Calculations on an O atom (bonded to 3 Ga at 1.80 to 1.93 Å) in amorphous Ga-Zn-O with Ga:Zn = 5:1 (quenched, defect-free, sample ID 3) with r²SCAN with semicore states (remark: such values missed their lab check; a learned potential made the glass) yield a quadrupole coupling C_Q of ¹⁷O of 5.41 MHz.